When electron carriers in ordered W₀.₅Mo₀.₅Se₁.₅S₀.₅ (space group P6̄m2) is calculated with r²SCAN with spin–orbit coupling (remark: The undoped crystal's own electrons and holes change the coefficient by 10 μV/K or more up to 10¹⁸ per cm³ at 600 K and up to 10¹⁹ at 900 K, and the second set's often at heavier doping and lower temperature too. Those values hang on the gap, and on giving electrons and holes the same relaxation time. r2SCAN usually makes a gap too narrow. HSE06 gives these bands a gap of 0.79 eV), the maximum power factor divided by relaxation time at 300 K with a Seebeck coefficient magnitude of at least 100 μV/K is 4.2 ×10¹⁰ W/(m K² s) and the maximum power factor divided by relaxation time at 600 K with a Seebeck coefficient magnitude of at least 100 μV/K is 8.3 ×10¹⁰ W/(m K² s).